Calculated properties

crystal & system & method & remark & result \\
\hline
the reaction CH3CH(CH3)OH* → CH3C(CH3)OH* + H* on Ir(111) precovered with 2.5 Me-amd per nm² & 1.61 nm² cell, Me-amd: N,N'-dimethylacetamidinate & RPBE//rev-vdW-DF2 & any barrier to entering the layer is left out & saddle-point energy with respect to the gaseous reactant 1.93 eV \\
orthorhombic antipolar ZrO$_2$ (space group No. 61, Pbca) containing gallium on 6.25% of its cation sites and charge-balancing oxygen vacancies on 1.56% of its O sites & polar-phase (001) in-plane lattice, ε$_∥$ = -1%, this phase in its lowest-energy epitaxial orientation, single quasirandom Zr$_{30}$Ga$_2$O$_{63}$ supercell & HSE06 on r2SCAN+rVV10 geometries & not checked against measurements & total energy relative to the ferroelectric orthorhombic (Pca2_1) film 4.8 meV per formula unit \\
C on Ga's site with added H near the interface of Si3N4 on the polar faces of GaN & 3.7 Å into the GaN from its (0001) gallium-face interface with Si$_3$N$_4$ (interface 1) & DFT-HSE06 & one site in one model & net spin magnetic moment in charge state 0 0.00 Bohr magnetons \\
dissociation of adsorbed CH$_2$C(CH)N into adsorbed CH$_2$CN and CH on Al/Cu-terminated η2-CuAl(001) (axis setting b < c < a) & - & harmonic transition-state theory on r2SCAN+rVV10//rev-vdW-DF2 & the same calculation in rev-vdW-DF2 missed its lab check on barriers; the surface itself rearranges & log10(k$_1$/s⁻¹), forward step, T = 200 °C 0.1; log10(k$_1$/s⁻¹), forward step, T = 300 °C 2.6; log10(k$_1$/s⁻¹), forward step, T = 400 °C 4.3 \\
wurtzite ZnO(10$\bar{1}$0) face after fluorination to 11.9 F atoms per nm² & W atom (in F6W; bonded to 6 F, and to O of the surface) of reacted WF6 (split into F5W (on O and Zn) and F (on Zn)), at a coverage of 0.75/nm² & r2SCAN ΔSCF on r2SCAN+rVV10 geometries & its lab check passed, but had no case like this; the surface is metastable, as it has a lower form; its calibration, in a metal, may not carry over; other products may be lower; less sure, as electrons probably drifted into a level that the hole pulls down; functionals disagree widely; less sure for a transition metal in a compound & BE(W 4f7/2) relative to E$_{vac}$ of the surface prior to adsorption (single-line experimental calibration) 43.85 eV \\
baddeleyite-type hafnium oxide & N incorporated on the O sublattice neighboring In incorporated on the Hf sublattice, charge -1, spin 1/2, on the O site with 3 Hf at a mean 2.08 Å, about C1 symmetry, nucleus: Hf with 6 O at 2.04 to 2.23 Å and 1 N at 2.10 Å, 2.1 Å from the atom with the most spin & DFT-HSE06 & this charge is never the stable one & local spin population from Voronoi analysis 0.001 electrons; s-orbital spin population in the atom's PAW sphere -0.001 electrons; d-projected spin magnetization within the atom's PAW sphere -0.003 electrons \\
O/ZrN(100) with 7.2 O atoms nm⁻² adsorbed on the originally clean surface & removal of one surface atom as Zr(g), surface area of 0.84 nm² per cell & RPBE//r2SCAN+rVV10 & not checked against measurements; a rebuilt layer, which a real surface needn't reach; an upper bound; the slab may be too thin & energy required for removal at the least strongly held site found, any ligands being taken from the surface 9.28 eV \\
CCHCHCC on Al/Ir-terminated IrAl(110) with 15.6 preadsorbed Al atoms/nm² & in-plane cell area 1.02 nm² & optB88-vdW//rev-vdW-DF2 & the same calculation in rev-vdW-DF2 missed its lab check on clean surfaces; the surface itself rearranges & ΔE$_{form}$ (ref. CH$_4$(g) and H$_2$(g)) 6.60 eV; change in adsorption energy relative to the clean surface (positive = weaker binding) -0.40 eV \\
gaseous SiH2(NMe2)2 & name: bis(dimethylamino)silane & binary-encounter-Bethe (BEB) theory on G0W0 levels//ωB97X-D3(BJ) & not checked against measurements & total electron-impact ionization cross section Q$_{ion}$(70 eV) 21.2 Å²; total electron-impact ionization cross section Q$_{ion}$(100 eV) 20.5 Å²; total electron-impact ionization cross section Q$_{ion}$(200 eV) 16.0 Å²; total electron-impact ionization cross section Q$_{ion}$(500 eV) 9.30 Å²; total electron-impact ionization cross section Q$_{ion}$(1000 eV) 5.61 Å² \\
a rearranged form of bare β-Si3N4(0001), after adsorbing 12.0 H per nm² & 1.50 nm² cell & RPBE//r2SCAN+rVV10 & a rebuilt layer, which a real surface needn't reach & vacuum level shift relative to the unmodified surface, referenced to the electrostatic potential deep in the slab -1.34 eV \\
amorphous In-Ga-Zn oxide (In:Ga:Zn = 3:2:1) & O atom (bonded to 2 In and 1 Ga; 3.04 Å from the defect) at an O vacancy holding two H (charge 0; as two H on metals; the missing O was bonded to 2 In and 1 Ga; nearest metals Ga at 2.0 Å, In at 2.0 Å, In at 2.2 Å, Ga at 3.2 Å and Ga at 3.4 Å) & LAK on r2SCAN geometries & such values missed their lab check; a learned potential made the glass & C_Q(¹⁷O) 4.13 MHz \\
reaction SiH2I2* → SiHI2* + H* on Si-terminated MnP-type RhSi(011) (axes b < a < c) precovered with 4.4 CH2CHCH2 per nm² & in-plane cell area 1.58 nm² & harmonic transition-state theory on rev-vdW-DF2 & this method missed its lab check on clean surfaces' barriers; the barrier may be too low, as DFT didn't follow the whole path & log10(k$_1$/s⁻¹), forward step, T = 200 °C 1.4; log10(k$_1$/s⁻¹), forward step, T = 300 °C 3.4; log10(k$_1$/s⁻¹), forward step, T = 400 °C 4.8; log10 γ (reaction probability per gas-phase collision with the surface, no blocking by the layer, 300 °C) -9.7 \\
a-In–Ga–Zn–O with cation ratio In:Ga:Zn = 2:3:1 & In atom (bonded to 6 O; to 5 O without the defect; 2.93 Å from the defect) at interstitial H (charge -1; as a hydroxyl; nearest metals Ga at 2.4 Å, Ga at 2.5 Å, In at 2.6 Å, Ga at 2.7 Å and In at 2.9 Å) & HSE06 on r2SCAN geometries & such values missed their lab check, which had only other elements; a learned potential made the glass; it may ionize in a larger cell; metals trap two of the electrons, and in HSE06 such forms are almost never as stable as charge +1; the sign means little, as η is near 1 & C_Q(¹¹⁵In) 178 MHz \\
an extra Ir atom in hydrogenated amorphous silicon carbonitride (SiCN:H) with 21% H & charge -1, Fermi level at mid-gap, mean over cells' lowest sites & PBEsol on r2SCAN geometries & not checked against measurements; the glass is a bond-switching model; the guest binds to a flaw of the glass in some cells; the glass settled further in some cells & solution energy with respect to elemental bulk Ir 0.37 eV; E$_{sol}$ (ref. free Ir atom) -8.01 eV \\
interstitial O in amorphous Ga-Zn-O with an Ga/Zn atomic ratio of 2/1 & charge -1, with O bonded to Zn at 1.96 Å, Ga at 1.97 Å, Zn at 2.03 Å & DFT-r2SCAN & a learned potential made the glass & Bader charge on that O atom -0.97 e \\
amorphous In-Zn mixed oxide with a molar In-to-Zn ratio of 1:1 & In atom (neighbours O at 2.13, 2.19, 2.20, 2.23 and 2.26 Å; H at 1.95 Å; nearest metal Zn at 3.07 Å; 1.95 Å from the defect) at an O vacancy holding one H (charge -1; as H on metal; the missing O was bonded to 3 In; nearest metals In at 2.1 Å, In at 2.2 Å, In at 2.3 Å, Zn at 3.1 Å and Zn at 3.2 Å) & r2SCAN ΔSCF & not checked against measurements; a learned potential made the glass; it may ionize in a larger cell; metals trap two of the electrons, and in HSE06 such forms are almost never as stable as charge +1; without the cell's charged background, about 0.2 eV higher per unit of positive charge & XPS chemical shift ΔE$_b$ of the In 3d level relative to its mean in the defect-free film -0.08 eV \\